crystal, system, theory, remark, result
missing oxygen atom in amorphous In-Zn oxide with an In-to-Zn atomic ratio of 1:3, "EF at the CBM, referenced to ½O2", HSE06 (relaxed in HSE06), a learned potential made the glass; not checked against measurements, "sample-to-sample standard deviation of the lowest-energy-site formation energy, charge state +2 0.34 eV; sample-to-sample standard deviation of the lowest-energy-site formation energy, charge state 0 0.31 eV"
missing oxygen atom in amorphous In-Zn oxide with an In-to-Zn atomic ratio of 1:1, "EF at the CBM, referenced to ½O2", HISS, a learned potential made the glass; not checked against measurements, "sample-to-sample standard deviation of the lowest-energy-site formation energy, charge state +2 0.36 eV; sample-to-sample standard deviation of the lowest-energy-site formation energy, charge state 0 0.28 eV"
interstitial H in amorphous In-Ga-Zn-O with an In:Ga:Zn atomic ratio of 3:2:1, "EF at the CBM, referenced to ½H2", HSE06 (relaxed in HSE06), a learned potential made the glass; not checked against measurements, "sample-to-sample standard deviation of the lowest-energy-site formation energy, charge state +1 0.14 eV; between-sample standard deviation of the formation energy at the energetically most favorable site for charge -1, with the -1 state restricted to the hydride 0.21 eV"
an O vacancy in amorphous In-Ga-Zn oxide (In:Ga:Zn = 1:3:2), "Fermi level at the conduction band minimum, against ½O2", HSE06 (relaxed in HSE06), a learned potential made the glass; not checked against measurements, "sample-to-sample standard deviation of the lowest-energy-site formation energy, charge state +2 0.26 eV; sample-to-sample standard deviation of the lowest-energy-site formation energy, charge state 0 0.23 eV"
missing oxygen atom in amorphous Ga-Zn oxide with an Ga-to-Zn atomic ratio of 2:1, "EF at the CBM, referenced to ½O2", DD-PBE0, a learned potential made the glass; not checked against measurements, "sample-to-sample standard deviation of the lowest-energy-site formation energy, charge state +2 0.35 eV; sample-to-sample standard deviation of the lowest-energy-site formation energy, charge state 0 0.14 eV"
an O vacancy in amorphous In-Ga oxide (In:Ga = 1:5), "Fermi level at the conduction band minimum, against ½O2", DD-PBE0, a learned potential made the glass; not checked against measurements, "sample-to-sample standard deviation of the lowest-energy-site formation energy, charge state +2 0.17 eV; sample-to-sample standard deviation of the lowest-energy-site formation energy, charge state 0 0.22 eV"
interstitial H in amorphous In-Ga-Zn-O with an In:Ga:Zn atomic ratio of 1:4:1, "EF at the CBM, referenced to ½H2", r2SCAN, a learned potential made the glass; not checked against measurements, "sample-to-sample standard deviation of the lowest-energy-site formation energy, charge state +1 0.16 eV; between-sample standard deviation of the formation energy at the energetically most favorable site for charge -1, with the -1 state restricted to the hydride 0.26 eV"
an O vacancy in amorphous Ga-Zn oxide (Ga:Zn = 1:1), "Fermi level at the conduction band minimum, against ½O2", HSE06, a learned potential made the glass; not checked against measurements, "sample-to-sample standard deviation of the lowest-energy-site formation energy, charge state +2 0.29 eV; sample-to-sample standard deviation of the lowest-energy-site formation energy, charge state 0 0.10 eV"
oxygen vacancy in amorphous In2O3, "EF at the CBM, referenced to ½O2", r2SCAN, a learned potential made the glass; not checked against measurements, "sample-to-sample standard deviation of the lowest-energy-site formation energy, charge state +2 0.11 eV; sample-to-sample standard deviation of the lowest-energy-site formation energy, charge state 0 0.24 eV"
O-vacancy defect in a-In-Ga-Zn-O of metal composition In:Ga:Zn = 4:2:3 (atomic), "EF at the CBM, referenced to ½O2", HISS, a learned potential made the glass; not checked against measurements, "sample-to-sample standard deviation of the lowest-energy-site formation energy, charge state +2 0.17 eV; sample-to-sample standard deviation of the lowest-energy-site formation energy, charge state 0 0.30 eV"
an O vacancy in amorphous InGaZnO4 of low density (5.24 g/cm³), "Fermi level at the conduction band minimum, against ½O2", DD-PBE0, a learned potential made the glass; not checked against measurements, "sample-to-sample standard deviation of the lowest-energy-site formation energy, charge state +2 0.32 eV; sample-to-sample standard deviation of the lowest-energy-site formation energy, charge state 0 0.19 eV"